Simulation summary

rev-vdW-DF2//r2SCAN+rVV10 predicts that the reaction OH(surface) + HCl(g) → Cl(surface) + H2O(g) on α-quartz SiO2(10-10) with 7.6 vicinal silanols per nm², after replacing 2.3 OH per nm² by Cl (1.31 nm² cell) (remark: not checked against measurements) has a mean reaction energy (from zero up to this coverage) of 0.46 eV and a mean reaction energy (from 0.8 per nm² up to this coverage) of 0.44 eV. HSE06//r2SCAN+rVV10 gives the reaction Cl(g) → Cl(surface) on initially bare 4H-SiC(11-20) after adsorption of 7.5 Cl per nm² (1.07 nm² cell) (remark: r2SCAN+rVV10 missed its lab check on metals) a mean reaction energy (from zero up to this coverage) of -3.36 eV.